Simulation summary

- TiAl3 [I4/mmm], Mg migration by the vacancy mechanism, on Al's site, paired with a vacancy of Al: PBEsol on r2SCAN geometries (remark: not checked against measurements; an upper bound; activation energies built on it missed their lab check) migration barrier within the (001) plane 1.20 eV, upper limit on the migration energy for diffusion in all three dimensions 1.71 eV, highest saddle-point energy for solute jumps, relative to the most stable solute–vacancy pair 0.92 eV
- reaction SiHCH3* → CH3* + SiH* on Si-terminated MnP-type RhSi(011) (axes b < a < c): optB88-vdW//rev-vdW-DF2 (remark: not checked against measurements) ΔE_rxn (species adsorbed separately) 0.04 eV
- gas-phase electron-impact dissociative ionization CF3CHF + e⁻ → F⁺ + CF3CH + 2e⁻, parent molecule: 1,2,2,2-tetrafluoroethyl radical: ωB97M-V//ωB97X-D3(BJ) (remark: not checked against measurements) thermodynamic energy threshold E_thr at 0 K 22.65 eV
- cluster of 4 Au atoms on a 1L h-BN sheet, lowest-energy structure found, unreacted with the surface: PBEsol (remark: the same calculation in r2SCAN+rVV10 missed its lab check; a cluster changed between flat and heaped in this method; the flat form may be barely stable, or a saddle) average adatom–adatom binding energy per atom of the cluster, isolated-adatom reference (positive = attractive) 1.66 eV, single-atom removal energy, referenced to an isolated adatom on the surface 2.61 eV, formation energy per atom with respect to bulk metal 1.67 eV, E_bind per atom, free-atom reference (positive = stable) 2.07 eV, fragmentation energy into adsorbed clusters of 2 and 2 atoms 1.00 eV
- tetragonal (P42/nmc) Hf0.5Zr0.5O2 with Se on 3.12% of the anion sites, stress-free, one quasi-random Hf16Zr16O62Se2 cell: r2SCAN+rVV10 (remark: this method missed its lab check; the tetragonal cell is distorted, and is tetragonal only on average; functionals disagree widely) mean static dielectric constant at fixed strain 31.3, smallest principal static relative permittivity, strain-clamped 20.0, middle principal static relative permittivity at fixed strain 34.7, largest principal static dielectric constant at fixed strain 39.2
- O_N in a stack of (001)-oriented m-HfO2 between (111)-oriented TiN electrodes, 0.8 Å from the electrode's outer plane at interface 1, at a site bonded to 6 Ti, 6.3×10¹³ per cm²: r2SCAN (remark: one site in one model; the defect moves or rebonds away from this site; not checked against measurements) formation energy at the Fermi energy of the electrode, using O2 and N2 molecules as chemical potential references -1.26 eV
- F at a Σ17(530)[001] STGB of bcc Mo, A = 0.87 nm² per solute: RPBE (remark: only its sign in r2SCAN was checked against measurements) ΔW_sep per solute atom (Rice-Wang), solute at the most stable site of either fracture surface, negative for embrittlement -3.49 eV
- PH2 adsorbed on θ-CuAl2(001) with Al termination: rev-vdW-DF2 (remark: this method missed its lab check) ΔE_f [PH3(g)/H2(g) reference] -0.88 eV